- ScNi$_2$Si$_2$ in I4/mmm, (101) slab, outermost layer Sc, subsurface Ni and, on the other side, outermost layer Ni, subsurface Si: DFT-r2SCAN average surface formation energy 2.02 J m⁻², mean tensile surface stress τ (in-plane average) 0.4 N/m
- LiEu$_4$(CN$_2$)$_3$I$_3$ in P6$_3$/mmc, (11-21) slab, outermost layer N, subsurface I, Eu, N, LiC$_2$ (out of LiC$_3$), N, Eu, I, N and Eu$_2$I and, on the other side, outermost layer N, subsurface C (out of LiC$_3$) and N: DFT-r2SCAN average surface formation energy 0.58 J m⁻², mean tensile surface stress τ (in-plane average) 0.0 N/m
- Cd$_2$SnSiAs$_4$ in I-4, (101) slab, outermost layer Cd, subsurface As and Sn and, on the other side, outermost layer As, subsurface Cd: r2SCAN+rVV10 average surface formation energy 0.82 J m⁻², mean tensile surface stress τ (in-plane average) 0.7 N/m
- HfCuSiAs in P4/nmm, (001) slab, outermost layer 2 Cu, subsurface As and, on the other side, outermost layer As, subsurface Hf: DFT-r2SCAN average surface formation energy 1.45 J m⁻², mean tensile surface stress τ (in-plane average) 1.8 N/m